First-principles data

formula & symmetry & case & functional & remark & electron affinity [eV] \\
\hline
triclinic HgTl4S2 & P-1 & (1 0 0)-oriented surface, 7.8 Å film & HISS+SOC & - & 3.5 \\
SnPtO4 & C2/m & sheet, 3 layers & optB86b-vdW & - & 5.3 \\
orthorhombic RbNa2Bi & Pmmn & (0 1 0)-oriented surface, 10.8 Å film & r²SCAN+rVV10 & - & 2.4 \\
Cs2Al2P2S & C2/m & (010) surface, 5.9 Å film & DFT-HSE06 & - & 2.0 \\
hexagonal SrAuAs & P6_3/mmc & (11-20)-oriented surface, 11.1 Å film & HISS & - & 3.7 \\
orthorhombic GdSeO3Cl & Pnma & (0 1 0)-oriented surface, 3.5 Å film & PBEsol+SOC & - & 4.5 \\
Bi2Sb2STe5 & P2/m & sheet, 2 layers & r²SCAN+rVV10 & - & 4.5 \\
orthorhombic La3Mn2N5 & Immm & (1 0 0)-oriented surface, 3.6 Å film & DFT-HSE06 & not the ground state; doubtful & 1.4 \\
cubic CaSnF6 & Fm-3m & (0 0 1)-oriented surface, 12.7 Å film & DFT-r2SCAN & - & 3.7 \\
cubic SrAuBi & F-43m & (1 1 0)-oriented surface, 7.5 Å film & DFT-r2SCAN & - & 3.4 \\
CaHOF & Pmn21 & (100) surface, 7.0 Å film & DFT-PBEsol & - & 1.7 \\
hexagonal RbZnP & P-6m2 & (11-20)-oriented surface, 10.1 Å film & DFT-r2SCAN & - & 2.0 \\
monoclinic In3Ga2P5 & C2 & (1 0 0)-oriented surface, 4.5 Å film & DFT-r2SCAN & - & 4.4 \\
cubic Cs2UBr6 & Fm-3m & (1 1 1)-oriented surface, 6.4 Å film & MGGAC & - & 4.3 \\
InBiTe2 & R3m & (11-20) surface, 6.6 Å film & r²SCAN+SOC & - & 4.2 \\
trigonal Li2SrSe2 & P-3m1 & (11-20)-oriented surface, 12.9 Å film & HSE12s & - & 1.8 \\